formula & symmetry & functional & result \\
\hline
YHf$_2$Cu$_4$Si$_4$ & Immm & DFT-r2SCAN & reflectivity (450 nm) 50 %; reflectivity (550 nm) 50 %; reflectivity (633 nm) 53 %; reflectivity (650 nm) 53 % \\
Li$_2$Sc$_2$ZrSe$_6$ & C2/m & DFT-r2SCAN & average QTAIM atomic volume of Li 4.0 Å3; average QTAIM atomic volume of Sc 10.7 Å3; average QTAIM atomic volume of Zr 13.3 Å3; average QTAIM atomic volume of Se 34.2 Å3 \\
RbOsO4 & I4_1/a, no. 88 & r²SCAN shifted to the HSE06 gap & n$_∞$ 1.88; electronic part of the relative permittivity (ε$_{el}$) 3.52; index of refraction n for 589 nm light 1.89; optical anisotropy Δn in the long-wavelength limit 0.062; birefringence (λ = 589 nm) 0.074; optical absorption edge at 1 μm⁻¹ (direct transitions only) 1.94 eV \\
Ca$_3$Cu$_2$Ga$_9$ & Immm & DFT-r2SCAN & absorptive part of the interband relative permittivity at 3 eV 18; absorptive part of the interband relative permittivity at 5 eV 5.9 \\